tetragonal rutile VO2 (1 0 0), film thickness 11.4 Å
functional: BLYP
remark: doubtful
work function: 5.68 eV
experimental value: VO2 (P21/c): work function 4.81 eV

tetragonal CrCo (1 1 0) [P4/mmm], film thickness 5.2 Å
functional: GGA-PBE
remark: doubtful
work function: 4.65 eV

monoclinic FeCoSi2 (1 0 0) [P21], film thickness 4.4 Å
functional: GGA-PBE
work function: 4.50 eV

NiCuSi [F-43m], (110) surface, 9.5 Å film
functional: r²SCAN
work function: 4.74 eV

monoclinic Zr6CN5 (1 0 0) [C2/m], film thickness 9.8 Å
functional: GGA-PBE
work function: 2.60 eV

monoclinic Ni2GeSi (0 0 1) [P21/m], film thickness 11.5 Å
functional: r²SCAN
work function: 4.57 eV

Ir3Rh [C2/m], (010) surface, 4.1 Å film
functional: r²SCAN
work function: 4.70 eV

orthorhombic MoReS4 [Pmma], 2D sheet, 2L
functional: rev-vdW-DF2
work function: 4.42 eV

tetragonal NiAgCu2 (1 0 0) [I-4m2], film thickness 5.5 Å
functional: r²SCAN
work function: 4.63 eV

orthorhombic HfWCo2Si2 (0 1 0) [Pmc21], film thickness 7.1 Å
functional: AM05
work function: 3.52 eV

TaSn2Se6, 2D sheet
functional: PBE+rVV10L
work function: 5.32 eV

hcp Cu (10-11), film thickness 9.8 Å
functional: GGA-PBEsol
work function: 4.69 eV
experimental value: Cu (Fm-3m): work function 4.7 eV (photoelectric)

WNi [P4/mmm], (110) surface, 3.7 Å film
functional: AM05
work function: 3.95 eV

cubic SrSi2 (0 0 1) [P4132], film thickness 6.6 Å
functional: GGA-PBE
work function: 3.39 eV

W3S4Se2, Se-site Sb in a sheet, 12.5% Sb-doped
functional: GGA-PBE
remark: doubtful
work function: 5.66 eV

hcp Ru (10-10), film thickness 14.0 Å
functional: GGA-PBE
work function: 4.80 eV
experimental value: work function 4.6 eV (single crystal, (10-10) face, recommended from several methods)